[G0W0@r2SCAN] Ag₂HgZn₂ (I4mm, #107): G0W0 quasiparticle lifetime of electrons 2 eV above the Fermi level = 19.9 fs, λ_IMFP of electrons at an energy of 2 eV (G0W0) = 22.1 nm, λ_IMFP of electrons at an energy of 5 eV (G0W0) = 4.7 nm, inelastic lifetime τ of 2 eV holes in the G0W0 approximation = 15.1 fs, inelastic scattering length of holes at 2 eV in the G0W0 approximation = 15.7 nm
[G0W0@r2SCAN] Y₃S₄ (Pm3̄m, #221): G0W0 quasiparticle lifetime of electrons 2 eV above the Fermi level = 4.9 fs, λ_IMFP of electrons at an energy of 2 eV (G0W0) = 3.5 nm, λ_IMFP of electrons at an energy of 5 eV (G0W0) = 0.9 nm, inelastic lifetime τ of 2 eV holes in the G0W0 approximation = 15.7 fs, inelastic scattering length of holes at 2 eV in the G0W0 approximation = 4.9 nm
[G0W0@r2SCAN] ordered Hf₀.₇₅Zr₀.₂₅N (Pm3̄m, #221): G0W0 quasiparticle lifetime of electrons 2 eV above the Fermi level = 7.4 fs, λ_IMFP of electrons at an energy of 2 eV (G0W0) = 6.7 nm, λ_IMFP of electrons at an energy of 5 eV (G0W0) = 1.2 nm, inelastic lifetime τ of 2 eV holes in the G0W0 approximation = 6.8 fs, inelastic scattering length of holes at 2 eV in the G0W0 approximation = 6.8 nm
[G0W0@r2SCAN] PbBi₃ (Im3̄m, #229): G0W0 quasiparticle lifetime of electrons 2 eV above the Fermi level = 10.7 fs, λ_IMFP of electrons at an energy of 2 eV (G0W0) = 16.8 nm, λ_IMFP of electrons at an energy of 5 eV (G0W0) = 2.8 nm, inelastic lifetime τ of 2 eV holes in the G0W0 approximation = 5.3 fs, inelastic scattering length of holes at 2 eV in the G0W0 approximation = 5.7 nm
[G0W0@r2SCAN] TlTe₂ (P3̄m1, #164): G0W0 quasiparticle lifetime of electrons 2 eV above the Fermi level = 2.6 fs, λ_IMFP of electrons at an energy of 2 eV (G0W0) = 1.4 nm, λ_IMFP of electrons at an energy of 5 eV (G0W0) = 2.3 nm, inelastic lifetime τ of 2 eV holes in the G0W0 approximation = 3.9 fs, inelastic scattering length of holes at 2 eV in the G0W0 approximation = 2.7 nm
[G0W0@r2SCAN] Cu₃Ge (copper germanide) (I4/mmm, #139): G0W0 quasiparticle lifetime of electrons 2 eV above the Fermi level = 13.6 fs, λ_IMFP of electrons at an energy of 2 eV (G0W0) = 16.0 nm, λ_IMFP of electrons at an energy of 5 eV (G0W0) = 3.7 nm, inelastic lifetime τ of 2 eV holes in the G0W0 approximation = 21.1 fs, inelastic scattering length of holes at 2 eV in the G0W0 approximation = 6.0 nm
[G0W0@r2SCAN] CaB₃C (P4/mbm, #127), start: r²SCAN: G0W0 quasiparticle lifetime of electrons 2 eV above the Fermi level = 7.7 fs, λ_IMFP of electrons at an energy of 2 eV (G0W0) = 5.3 nm, inelastic lifetime τ of 2 eV holes in the G0W0 approximation = 6.2 fs, inelastic scattering length of holes at 2 eV in the G0W0 approximation = 2.5 nm, λ_IMFP of electrons at an energy of 5 eV (G0W0) = 0.8 nm
[G0W0@r2SCAN] Ni₃Sn (Fm3̄m, #225): G0W0 quasiparticle lifetime of electrons 2 eV above the Fermi level = 5.0 fs, λ_IMFP of electrons at an energy of 2 eV (G0W0) = 5.8 nm, λ_IMFP of electrons at an energy of 5 eV (G0W0) = 2.2 nm, inelastic lifetime τ of 2 eV holes in the G0W0 approximation = 1.7 fs, inelastic scattering length of holes at 2 eV in the G0W0 approximation = 0.2 nm
[G0W0@r2SCAN] Li5Cu12Al12 (I-43m), start: r²SCAN: G0W0 quasiparticle lifetime of electrons 2 eV above the Fermi level = 10.9 fs, λ_IMFP of electrons at an energy of 2 eV (G0W0) = 6.7 nm, inelastic lifetime τ of 2 eV holes in the G0W0 approximation = 10.2 fs, inelastic scattering length of holes at 2 eV in the G0W0 approximation = 2.9 nm, λ_IMFP of electrons at an energy of 5 eV (G0W0) = 1.6 nm
[G0W0@r2SCAN] MoRe₃C₂ (P6̄m2, #187): G0W0 quasiparticle lifetime of electrons 2 eV above the Fermi level = 11.3 fs, λ_IMFP of electrons at an energy of 2 eV (G0W0) = 7.1 nm, λ_IMFP of electrons at an energy of 5 eV (G0W0) = 0.9 nm, inelastic lifetime τ of 2 eV holes in the G0W0 approximation = 10.5 fs, inelastic scattering length of holes at 2 eV in the G0W0 approximation = 3.0 nm
[G0W0@r2SCAN] HgCdZn (Fmmm, #69): G0W0 quasiparticle lifetime of electrons 2 eV above the Fermi level = 14.1 fs, λ_IMFP of electrons at an energy of 2 eV (G0W0) = 18.0 nm, λ_IMFP of electrons at an energy of 5 eV (G0W0) = 4.0 nm, inelastic lifetime τ of 2 eV holes in the G0W0 approximation = 11.8 fs, inelastic scattering length of holes at 2 eV in the G0W0 approximation = 14.4 nm
[G0W0@r2SCAN] Ge₂Te₃ (R3̄m, #166): G0W0 quasiparticle lifetime of electrons 2 eV above the Fermi level = 14.6 fs, λ_IMFP of electrons at an energy of 2 eV (G0W0) = 6.6 nm, λ_IMFP of electrons at an energy of 5 eV (G0W0) = 1.6 nm, inelastic lifetime τ of 2 eV holes in the G0W0 approximation = 3.7 fs, inelastic scattering length of holes at 2 eV in the G0W0 approximation = 2.4 nm
[G0W0@r2SCAN] AlB2-type yttrium diboride (P6/mmm, #191): G0W0 quasiparticle lifetime of electrons 2 eV above the Fermi level = 4.8 fs, λ_IMFP of electrons at an energy of 2 eV (G0W0) = 4.2 nm, λ_IMFP of electrons at an energy of 5 eV (G0W0) = 2.2 nm, inelastic lifetime τ of 2 eV holes in the G0W0 approximation = 4.6 fs, inelastic scattering length of holes at 2 eV in the G0W0 approximation = 2.0 nm
[G0W0@r2SCAN] WOs (Pmma, #51): G0W0 quasiparticle lifetime of electrons 2 eV above the Fermi level = 8.5 fs, λ_IMFP of electrons at an energy of 2 eV (G0W0) = 5.6 nm, λ_IMFP of electrons at an energy of 5 eV (G0W0) = 1.2 nm, inelastic lifetime τ of 2 eV holes in the G0W0 approximation = 5.0 fs, inelastic scattering length of holes at 2 eV in the G0W0 approximation = 2.1 nm
[G0W0@r2SCAN] Zr2Se3 (C2/m), start: r²SCAN: G0W0 quasiparticle lifetime of electrons 2 eV above the Fermi level = 2.9 fs, λ_IMFP of electrons at an energy of 2 eV (G0W0) = 0.6 nm, inelastic lifetime τ of 2 eV holes in the G0W0 approximation = 15.3 fs, inelastic scattering length of holes at 2 eV in the G0W0 approximation = 5.3 nm, λ_IMFP of electrons at an energy of 5 eV (G0W0) = 0.6 nm
[G0W0@r2SCAN] Bi₃Te₄ (R3̄m, #166), start: r²SCAN: G0W0 quasiparticle lifetime of electrons 2 eV above the Fermi level = 4.8 fs, λ_IMFP of electrons at an energy of 2 eV (G0W0) = 3.4 nm, inelastic lifetime τ of 2 eV holes in the G0W0 approximation = 14.1 fs, inelastic scattering length of holes at 2 eV in the G0W0 approximation = 9.6 nm, λ_IMFP of electrons at an energy of 5 eV (G0W0) = 2.4 nm